With LAK on r2SCAN geometries, we obtain for an O atom (bonded to 1 In and 3 Zn; 3.84 Å from the defect) at interstitial H (charge -1; as a hydroxyl; nearest metals Zn at 2.7 Å, In at 2.7 Å, In at 2.8 Å, Zn at 2.8 Å and In at 3.0 Å) in amorphous InZnO_x (In/Zn = 1/1) (remark: such values missed their lab check; a learned potential made the glass; it may ionize in a larger cell; metals trap two of the electrons, and in HSE06 such forms are almost never as stable as charge +1; includes a lasting rearrangement of the glass) a ¹⁷O quadrupolar coupling constant C_Q of -1.55 MHz.